First-principles data

1. beta-gallium sesquioxide (C2/m, monoclinic), Cl at the O position paired with Mg at the Ga position (Cl(O)–Mg(Ga)), charge +1, spin 1/2, on the O site with 3 Ga at a mean 1.91 Å and the Ga site with 6 O at a mean 2.00 Å, about C1 symmetry, nucleus: Mg with 5 O at 1.95 to 2.17 Å and 1 Cl at 2.40 Å, part of the defect, 2.17 Å from the atom with the most spin: r2SCAN on HSE06 geometries (remark: the sign means little, as η is near 1) e²qQ/h for ²⁵Mg 8.04 MHz
2. a-Si:H with C_H = 10 at.% (simulation cell: H12Si108), reaction Si-Si + CH3OH → Si-OCH3 + H-Si of one molecule with one Si-Si bond, at one 2.45 Å bond picked for a low transition state, with the attacked Si bonded to 1 H and 3 Si, and the leaving Si to 4 Si at angles of 109°, 119° and 122° to the bond: transition-state theory on r2SCAN+rVV10 (remark: not checked against measurements; a learned potential made the glass; some cells of the glass have a lower form; may be several orders of magnitude too high; no tunnelling or back reaction) common logarithm of the rate per bond in s⁻¹ at sorption equilibrium with 1 bar of gas at 25 °C -7.1
3. SiH3CH3 adsorbed on Si-terminated TaSi2(10-12) precovered with 3.9 N(CH3)2 per nm², 1.53 nm² cell: rev-vdW-DF2 (remark: an adsorbed state may be short-lived) internal C-H bond length of the adsorbate 1.10 Å, internal C-Si bond length of the adsorbate 1.88 Å, largest Si-H bond length inside the adsorbate 1.50 Å
4. SiFI* → SiF* + I* on Si-terminated ZrSi2(021) (c < a < b): optB88-vdW//rev-vdW-DF2 (remark: not checked against measurements) reaction energy with each species adsorbed separately -0.86 eV
5. non-crystalline In–Ga–Zn oxide with [In]:[Ga]:[Zn] = 1:4:1, H atom (neighbours Ga at 1.56 Å (which has 3 O); nearest O at 2.57 and 2.72 Å) at an O vacancy holding two H (charge +2; as one H on metal and a hydroxyl; the missing O was bonded to 3 Ga; nearest metals Ga at 1.5 Å, Zn at 2.9 Å, Ga at 3.0 Å, Ga at 3.0 Å and Ga at 3.0 Å): HSE06 on r2SCAN geometries (remark: such values missed their lab check, which had only other elements; a learned potential made the glass; includes a lasting rearrangement of the glass) ²H C_Q 0.076 MHz, asymmetry η_Q of the quadrupole coupling tensor 0.04
6. pre-reactive complex for gas-phase ligand exchange between SnH3(CH3) and AlH3 to form SnH4 and AlH2(CH3), singlet spin state: ωB97X-D3(BJ) r(Al–C) for the bond made in the reaction 3.63 Å, Mayer bond order (MBO) of the Al–C bond created during the reaction 0.00
7. adsorbed Al(C2H5)I2 on the Al/Cu-terminated (001) facet of the η2 phase of CuAl (lattice parameters a > c > b): detailed balance with unit sticking on optB88-vdW//rev-vdW-DF2 (remark: the same calculation in rev-vdW-DF2 missed its lab check on binding energies) log10(k_des/s⁻¹) at 200 °C -7.1, log10(k_des/s⁻¹) at 300 °C -2.8, log10(k_des/s⁻¹) at 400 °C 0.2
8. 4H-carborundum (P63mc, hexagonal), B at the C position paired with a Si vacancy defect (B(C)–Vac(Si)), on the C h site and the Si h site, net spin polarization 0 μB in the +1 charge state and 1 μB in the 0 charge state: r2SCAN + one-dimensional multiphonon theory with HSE06 coupling (remark: one charge is never the lowest (negative U); the same atoms are lower as another defect; the spin is unsure; it has rearranged away from the named sites; the carrier changes its orbital on the way; other routes probably dominate; such values missed their lab check badly, and real capture can be far faster) direct multiphonon-emission cross section for valence-band hole capture at 300 K, q = 0 1.2e-21 cm²
9. amorphous InGaZnO4 (cooled at 270 K/ps), In atom (neighbours O at 2.12, 2.17, 2.38, 2.42 and 2.47 Å; nearest metal Ga at 3.01 Å; 2.26 Å from the defect) with the most spin in its sphere at an O vacancy holding one H (charge 0; as H on metal; the missing O was bonded to 2 In, 1 Ga and 1 Zn; nearest metals In at 2.1 Å, Zn at 2.2 Å, In at 2.3 Å, Ga at 3.2 Å and Ga at 3.4 Å): LAK on r2SCAN geometries (remark: a learned potential made the glass; it may ionize in a larger cell; this form is never the stable one in HSE06) spin-up minus spin-down s-electron count in the atomic PAW sphere 0.224 electrons, n_p↑ − n_p↓ within the atomic PAW sphere 0.067 electrons, d-orbital spin population in the atom's PAW sphere -0.002 electrons
10. cubic yttrium sesquioxide, Ge at the Y position (Ge(Y)), charge 0, spin 1/2, on the Y site with 6 O at a mean 2.28 Å, about C3 symmetry, nucleus: Ge with 3 O at 1.89 Å, part of the defect and with the most spin: PBEsol on HSE06 geometries (remark: this charge is never the stable one; the isotropic part lacks core polarization) isotropic ⁷³Ge hyperfine constant -857 MHz, uniaxial part (A∥ − A_iso)/2 of the Ge-73 hyperfine tensor -11.4 MHz
11. non-crystalline In–Ga–Zn oxide with [In]:[Ga]:[Zn] = 5:1:3, O atom (neighbours Ga at 1.82 Å (which has 4 O), In at 2.07 Å (5 O), In at 2.19 Å (6 O)), pristine structure from quench run 5, 1 eV line broadening, absolute energy scale set by the measured peak of ZnO: LAK with a full core hole on r2SCAN geometries (remark: such values missed their lab check; a learned potential made the glass) oxygen K-edge photoabsorption onset (defined by σ reaching 0.25 Mb) 531.95 eV, O K-edge XAS centroid (528–548 eV) 538.83 eV, position of the 1st of 4 absorption peaks at the O K edge 533.8 eV, absorption peak position E_peak at the O K edge (peak 2 of 4) 536.9 eV, O K-edge XAS peak energy E_peak (3rd of 4) 539.9 eV, energy of the 4th of 4 peaks in the oxygen K-edge X-ray absorption spectrum 543.0 eV
12. a-Y2Si2O7, one He atom: transition-state theory on PBE0-D3(BJ) on r2SCAN+rVV10 geometries (remark: not checked against measurements; a learned potential made the glass; uncertain by an order of magnitude or more; a real film may be far more permeable) dilute-gas permeability at 25 °C (log10 of the value in mol/(m s Pa), median of 5 cells) -33.1, dilute-gas permeability at 200 °C (log10 of the value in mol/(m s Pa), median of 5 cells) -25.9, dilute-gas permeability at 400 °C (log10 of the value in mol/(m s Pa), median of 5 cells) -22.2, dilute-gas permeability at 900 °C (log10 of the value in mol/(m s Pa), median of 5 cells) -18.5